Within PBE0-D3(BJ)//ωB97X-D3(BJ), the process e⁻ + TiF(OH)3 → TiF(OH)2⁻ + OH (DEA, gas phase) (remark: not checked against measurements) is found to have a thermochemical threshold at 0 K of 4.11 eV.